Computed values

We ran optB88-vdW//rev-vdW-DF2 on SiH3Br* → SiH2Br* + H* on the Sc/Si-terminated ScSi(010) surface (lattice constants c < a < b) (remark: the same calculation in rev-vdW-DF2 missed its lab check; it probably has a faster way to split; no saddle was found on the path) and found that its top of the proposed energy profile, referenced to the adsorbed reactant is 0.00 eV and its highest energy on the proposed pathway, relative to the vapour-phase reactant is -1.74 eV.

We ran LC-ωPBE-D3(BJ)/SMD//B3LYP-D4 on acid hydrolysis of the Hf–N bond by aqueous H3O⁺ in the Hf(OH)3-NHHf(OH)3 cluster model of an oxidized hafnium nitride surface (3 more waters included explicitly, 1 mol dm⁻³ etchant, proceeds by hydrolysis) (remark: this method missed its lab check; the vibrations don't confirm a saddle; includes the metal's uptake of water; the metal may hold too few waters; forms with a further bridge, which can be much lower, were left out) and found that its ΔGTS relative to the free reactants for Hf–N bond scission at 25 °C is -139.4 kJ mol⁻¹.

When the band of the torsion of OH bonded to Si (one mode per cell) at the reacting site after the step O-H* + HfCl4 → O-HfCl3* + HCl on amorphous SiO2 with 4.1 OH per nm² (1.5 nm² cell) is calculated with r2SCAN+rVV10 (remark: such values missed their lab check in r2SCAN+rVV10; one small patch, and a learned potential made the glass; the product may have lower forms; less sure, as it couples to atoms that were held), the harmonic frequency is 454 cm⁻¹ and the harmonic wavenumber ν̃ of the deuterated analogue (D instead of H) is 340 cm⁻¹.

When In diffusing along the (10-12)[1-210] STGB of hcp Ru is calculated with PBEsol (remark: the same calculation in r2SCAN missed its lab check), the Ea along [1-210], with any defect formation energy included is 3.87 eV, the Ea along [10-1-1], with any defect formation energy included is 4.52 eV, the change in diffusion activation energy from bulk to boundary (direction of lowest activation energy) is -1.17 eV and the Qgb − Qv + E_seg (minimum over directions, E_seg < 0 for segregation) is -1.88 eV.